Computed values

formula & case & theory & formation energy at the VBM for charge state +1 [eV] & formation energy at the VBM for charge state 0 [eV] & formation energy at the VBM for charge state -1 [eV] \\
\hline
tetragonal perovskite SnSrO$_{3}$ & vanadium substitutional on Sn, in the growth that favours it most & r2SCAN with HSE06 band edges & -1.53 & 1.00 & 4.39 \\